Computed values

At the r²SCAN+rVV10 level, LaAl3Te6 (space group P4/ncc) shows a mean atomic volume of 33 Å^3/atom.